First-principles data

compound & symmetry & theory & result \\
\hline
MgZn2S3 & Cmc21 & HSEsol & low-frequency dielectric constant 7.5 \\
Y4CoGe8 & #8 & r2SCAN & crystal density 6.34 g/cm3; energy relative to the most stable decomposition products -3 meV/atom; cohesive energy 4.71 eV/atom; density of states at the Fermi level 0.41 per eV per atom \\
VMo2C2 & R-3m & r2SCAN & cell volume per atom 11.0 A^3/atom \\
BaRh6B4 & #191 & r2SCAN & total magnetic moment per atom 0.00 μB per atom \\